* ordered Ga0.2Al0.8As0.4P0.6 (P1): r²SCAN (remark: doubtful: it includes the strain energy of another functional's geometry) mixing energy relative to GaAl4As5 and GaAl4P5 in the I-4 structure 5.839 meV/atom